Calculated properties

We ran HSE06+D3 on Te2PtS6 (C2/m) (+0.75% uniaxial strain along [010]) and found that its volume is 24.5 Å³ per atom. When Hg3STe2 (P3m1) is calculated with r2SCAN, the lowest zone-center optical phonon frequency (negative if imaginary) is 12.97 cm⁻¹. We ran HSE06 on HgAgKS2 (C2/m) (-3% biaxial strain in the (010) plane) and found that its volume is 26.8 Å³ per atom. When Al3Cu8CoTi4 (P4/mmm) (at 12 GPa) is calculated with SevenNet-l3i5 (machine-learned potential), the volume is 12.7 Å³ per atom. When CoOF (P41212) is calculated with HSE06 (remark: not the ground state), the highest spin moment of any atom is 1.821 Bohr magnetons. When BeHg3CdTe5 (R3m) is calculated with vdW-DF2, the volume is 37.2 Å³ per atom. We ran optB88-vdW on TaNb2Cr2N5 (Imm2) and found that its magnetic moment is 0.46 Bohr magnetons per atom. We ran r2SCAN on high-temperature BaSiO3 (+2.4% biaxial strain in the (001) plane) and found that its maximum first-shell bond length around barium is 3.081 Å and its out-of-plane strain normal to (001) is -1.931 %. We ran MS1 on Zn4Cu3Mn (P4/mmm) (+1.5% biaxial strain in the (100) plane, other dimensions held) and found that its DOS near E_F (about ±0.2 eV) is 0.337 states/eV per atom, its spin polarization P close to the Fermi level is -21.25 % and its highest spin moment of any atom is 3.042 Bohr magnetons. When CoNiP (P4/nmm) is calculated with PBEsol (remark: doubtful: the average over energy may be far from the value at the Fermi level itself, and can even change the other way), the DOS near E_F (about ±0.2 eV) is 0.210 states/eV per atom. We ran PBEsol on FePd5Sb (P4/mmm) and found that its bulk modulus K is 169 GPa. When Mg2HfZrN4 (P2/m) (+2% biaxial strain in the (001) plane, other dimensions held) is calculated with r2SCANh, the calculated energy band gap is 2.10 eV. We ran PET-OMAD-S (machine-learned potential) on Ta3Sb4 (I4/mmm) and found that its volume is 20.4 Å³ per atom. We ran r2SCAN on AgCuY2Se4 (Pm) and found that its electron band mass is 0.76 m0. We ran r2SCAN on Bi2SnIn9 (P4/mmm) (+1% biaxial strain in the (001) plane, other dimensions held) and found that its DOS near E_F (about ±0.4 eV) is 0.492 states/eV per atom. We ran r2SCAN on MgPbS2 (P3m1) (at 2 GPa) and found that its electron band mass is 0.52 m0. We ran HSE06+D3(BJ) on Pd3SeS5 (R3) and found that its DOS near E_F (about ±0.2 eV) is 0.183 states/eV per atom. We ran PET-OMat-S (machine-learned potential) on CoAgRb2Cl6 (P-3m1) and found that its formation energy per atom is -1.31 eV per atom. When Au3Pt4 (R3) is calculated with r2SCAN, the volume is 16.2 Å³ per atom. We ran r2SCAN0 on CsO2Cl (Cmcm) and found that its calculated E_g^dir is 5.539 eV. We ran WC on rutile NbO2 and found that its DOS near E_F (about ±0.2 eV) is 0.510 states/eV per atom. When Mo3MnIr4 (Cmmm) (on the lattice of V3MnIr4) is calculated with optPBE-vdW, the DOS near E_F (about ±0.2 eV) is 0.734 states/eV per atom, the spin polarization P close to the Fermi level is -4.83 % and the highest spin moment of any atom is 2.398 Bohr magnetons. We ran HSE06 on Pb3STe2 (P-3m1) and found that its calculated energy band gap is 0.99 eV. We ran HSE06+D3 on C7H5Sb (Pc) and found that its volume is 13.9 Å³ per atom.